Simulation summary

[r2SCAN with HSE06 band edges] MgZn3Se4 (space group P-43m), Ir on the Zn site, an ordered alloy, in the growth that favours it most, with chemical potentials relative to the elements of 0 eV for Ir and -1.08 eV for Zn (remark: not checked against measurements): formation energy at the VBM for charge state +2 = 1.23 eV, formation energy at the VBM for charge state +1 = 1.63 eV, formation energy at the VBM for charge state 0 = 2.54 eV, formation energy at the VBM for charge state -1 = 4.88 eV, formation energy at the VBM for charge state -2 = 7.55 eV, formation energy at the VBM for charge state -3 = 10.90 eV